We ran r²SCAN on orthorhombic CaIr2O6 (space group Pnma, orthorhombic) and found that its magnetic moment is 0.00 μB/atom.
We ran r²SCAN+rVV10 on orthorhombic LiYPaS4 (space group Imma, orthorhombic) and found that its magnetic moment is 0.14 μB/atom.
We ran r²SCAN+U on MgMnGe2O6 (space group P21/c) and found that its magnetic moment is 0.00 μB/atom.
We ran r²SCAN on tetragonal PuAuAs2 (space group P4/nmm, tetragonal) and found that its magnetic moment is 0.00 μB/atom.
When tetragonal RbSr2Cr2F11 (space group I4/mmm, tetragonal) is calculated with r²SCAN+U, the magnetic moment is 0.00 μB/atom.
We ran r²SCAN+U on Pb2Bi2NiTi3O12 (space group P1) and found that its magnetic moment is 0.00 μB/atom.
When YWO4 (space group Cmmm) is calculated with r²SCAN+U, the magnetic moment is 0.00 μB/atom.
When orthorhombic Ca6AgSi2 (space group Immm, orthorhombic) is calculated with r²SCAN, the magnetic moment is 0.05 μB/atom.
When monoclinic Na3NpV2Se6 (space group C2/m, monoclinic) is calculated with r²SCAN, the magnetic moment is 0.67 μB/atom.
We ran r²SCAN+rVV10 on tetragonal Rb4RhSCl12 (space group P4/mmm, tetragonal) and found that its magnetic moment is 0.00 μB/atom.
We ran r²SCAN+rVV10 on monoclinic KNa2GdI6 (space group C2, monoclinic) and found that its magnetic moment is 0.70 μB/atom.
We ran r²SCAN+U on triclinic RaCoF6 (space group P-1, triclinic) and found that its magnetic moment is 0.00 μB/atom.
When Sc3Cu4 (space group I4/mmm) is calculated with r²SCAN, the magnetic moment is 0.00 μB/atom.
When monoclinic Y8RhAu2 (space group C2/m, monoclinic) is calculated with r²SCAN, the magnetic moment is 0.10 μB/atom.
When orthorhombic La5Sn2Si2 (space group Cmce, orthorhombic) is calculated with r²SCAN, the magnetic moment is 0.12 μB/atom.
When MnCr2V3(PO4)6 (space group P1) is calculated with r²SCAN+U, the magnetic moment is 0.00 μB/atom.
We ran r²SCAN+rVV10 on tetragonal Fr2CuBrCl3 (space group I4mm, tetragonal) and found that its magnetic moment is 0.14 μB/atom.
We ran r²SCAN on tetragonal Ti3MnIr2 (space group P4/mmm, tetragonal) and found that its magnetic moment is 0.00 μB/atom.
When rhombohedral ScTaV2O6 (space group R3, rhombohedral) is calculated with r²SCAN+U, the magnetic moment is 0.00 μB/atom.
When monoclinic Li4Cu3Mn(PO4)4 (space group Pm, monoclinic) is calculated with r²SCAN+U, the magnetic moment is 0.07 μB/atom.
When triclinic NiP4O11 (space group P-1, triclinic) is calculated with r²SCAN+U, the magnetic moment is 0.12 μB/atom.
When CeIr2Si2 (space group P4/nmm) is calculated with r²SCAN, the magnetic moment is 0.00 μB/atom.
When orthorhombic TiFeCoZn (space group Pmmm, orthorhombic) is calculated with r²SCAN, the magnetic moment is 0.00 μB/atom.
We ran r²SCAN on monoclinic Li3Bi2NpSe6 (space group C2/m, monoclinic) and found that its magnetic moment is 0.00 μB/atom.